Calculated properties

AgZnGaTe₃ (#8), (010) slab, outermost layer AgZnGaTe₃, subsurface AgZnGaTe₃ by r2SCAN+rVV10 => specific surface energy 0.37 J/m²
SrCuSn2 (Cmcm), (100) surface, ending in SrCuSn2 over SrCuSn2 by DFT-r2SCAN => specific surface energy 0.73 J/m²
melilite-type Ca₂CoSi₂O₇, (100) slab, outermost layer O, subsurface Ca by r2SCAN+U => specific surface energy 1.26 J/m²
Na(H₃PO₄)(HSO₄) (#4), (101) slab, outermost layer Na, subsurface H by r2SCAN+rVV10 => specific surface energy 0.31 J/m²
Cd₂OSe (#122), (102) slab, outermost layer Cd, subsurface Cd₂O₂Se₂ by DFT-r2SCAN => specific surface energy 0.52 J/m²
BaCaV2O7 (Pnma), (100) surface, ending in O over Ba by DFT-r2SCAN => specific surface energy 0.64 J/m²
C₆H₁₂ClCuNO₅ (#9), (010) slab, outermost layer H, subsurface Cl, O, CuCH₂, H, OH, N, O, C, C and C₂H₂ by r2SCAN+rVV10 => specific surface energy 0.19 J/m²
Na2CuF4 (P21/c), (10-2) surface, ending in Na over F by DFT-r2SCAN => specific surface energy 0.31 J/m²
BaPtGa2 (Cmcm), (100) surface, ending in BaPtGa2 over BaPtGa2 by DFT-r2SCAN => specific surface energy 0.98 J/m²
MoGa₄ (#229), (110) slab, outermost layer half a plane of Ga, subsurface MoGa₂ by DFT-r2SCAN => specific surface energy 1.30 J/m²
BaRhIn₃ (#65), (010) slab, outermost layer Ba, subsurface 2 In by DFT-r2SCAN => specific surface energy 0.60 J/m²
MnSiO3 (P21/c), (010) surface, ending in MnO2 over Mn by r2SCAN+U => specific surface energy 0.91 J/m²
Cu3Au-type Zr₃In, (110) slab, outermost layer half a plane of ZrIn, subsurface 2 Zr by DFT-r2SCAN => specific surface energy 1.86 J/m²
Pb₃P₂S₈ (#198), (110) slab, outermost layer half a plane of Pb₂S₄, subsurface S by r2SCAN+rVV10 => specific surface energy 0.39 J/m²
Ba₂CaUO₆ (#14), (010) slab, outermost layer O, subsurface O and Ba₂CaUO₂ by DFT-r2SCAN => specific surface energy 1.04 J/m²
Rb₃NaTiO₄ (#14), (100) slab, outermost layer Rb, subsurface O by DFT-r2SCAN => specific surface energy 0.34 J/m²
Rb2UO2Cl4·2H2O (P-1), (001) surface, ending in H (out of ClH) over OH, Cl (out of ClH) and Rb by DFT-r2SCAN => specific surface energy 0.19 J/m²
GdCuGe (#194), (101̄2) slab, outermost layer CuGe, subsurface 2 Gd by DFT-r2SCAN => specific surface energy 1.27 J/m²
β-lead tellurite, (110) slab, outermost layer half a plane of Pb₂Te₂, subsurface 2 O by DFT-r2SCAN => specific surface energy 0.41 J/m²
MnNb₄S₈ (#194), (0001) slab, outermost layer half a plane of Mn, subsurface 4 S by DFT-r2SCAN => specific surface energy 0.48 J/m²
CaTi₂O₅ (#55), (111) slab, outermost layer Ca, subsurface 2 O by DFT-r2SCAN => specific surface energy 1.08 J/m²
TaSiAs (#129), (001) slab, outermost layer As, subsurface Ta by DFT-r2SCAN => specific surface energy 0.93 J/m²
Cd₃Zn₂TeSe₄ (#44), (010) slab, outermost layer Se, subsurface Zn by r2SCAN+rVV10 => specific surface energy 0.51 J/m²
Cr₂P₅O₁₆ (#13), (001) slab, outermost layer O, subsurface O and P by DFT-r2SCAN => specific surface energy 0.81 J/m²
Pd₅Ga₃ (#55), (100) slab, outermost layer Pd, subsurface Ga by DFT-r2SCAN => specific surface energy 1.30 J/m²
Co₂GaAl (#123), (001) slab, outermost layer half a plane of GaAl, subsurface 2 Co by DFT-r2SCAN => specific surface energy 2.60 J/m²
C₆H₈ClCuN₂ (#15), (100) slab, outermost layer H₂Cl, subsurface 2 C by r2SCAN+rVV10 => specific surface energy 0.22 J/m²
C1b MnAuSn, (110) slab, outermost layer MnAuSn, subsurface MnAuSn by DFT-r2SCAN => specific surface energy 1.05 J/m²
ScV₂O₆ (#8), (010) slab, outermost layer ScV₂O₆, subsurface ScV₂O₆ by r2SCAN+U => specific surface energy 0.86 J/m²
CrNbN (P4/nmm), (111) surface, ending in NbN over Cr by DFT-r2SCAN => specific surface energy 2.42 J/m²
Sc4AsS3 (I4/mmm), (100) surface, ending in Sc4AsS3 over Sc4AsS3 by DFT-r2SCAN => specific surface energy 0.64 J/m²
La₃MgAlS₇ (#173), (112̄0) slab, outermost layer La, subsurface LaS₂ by DFT-r2SCAN => specific surface energy 0.79 J/m²